DFT results

r2SCAN+rVV10 gives AgBiPd2O6 (Cmmm) a site magnetic moment (max.) of 0.17 μ_B, a spontaneous magnetization of 0.03 T, a magnitude of the spin polarisation P at the Fermi energy of 33 % and a FM stabilisation energy against the most favourable competing order of 7.3 meV per magnetic atom. DFT-r2SCAN predicts that Os$_{2}$LaCsO$_{7}$ (No. 123) has a density of 7.68 g/cc, a decomposition energy (negative if stable) of 71 meV/atom and a cohesive energy per atom of 5.54 eV/atom. HSE06+D3 gives PdCu$_{2}$I$_{4}$ (No. 2) (nonmagnetic calculation) a theoretical E$_{g}$ of 0.89 eV. DFT-r2SCAN predicts that Al4Ni2CeGe2 (P-3m1) (remark: the magnetic order is undecided) has a net magnetic moment μ of 0.00 μB per atom. HSE06+D3 gives PbNaIF$_{2}$ (No. 11) a net magnetic moment μ of 0.00 μB per atom. DFT-r2SCAN gives InY$_{2}$As (No. 59) an E$_{f}$ of -1.19 eV/atom. r2SCAN+rVV10 gives KNp2Se6 (Immm) a site magnetic moment (max.) of 3.43 μ_B and a magnitude of the spin polarisation P at the Fermi energy of 100 %. DFT-PBE gives sodium hexafluoroantimonate (No. 148) a net magnetic moment μ of 0.00 μB per atom. DFT-r2SCAN predicts that SnZrO$_{4}$ (No. 13) has an E$_{f}$ of -2.77 eV/atom. r2SCAN+U predicts that Fe$_{5}$Co$_{4}$Ge$_{3}$O$_{16}$ (No. 8) has a density of 5.53 g/cc. DFT-HSE06 predicts that HfAl$_{2}$Be$_{2}$BaO$_{8}$ (No. 147) has an E$_{f}$ of -3.08 eV/atom. r2SCAN+U predicts that VWO4 (C2/m) has a density of 7.71 g/cc and a decomposition energy (negative if stable) of 15 meV/atom.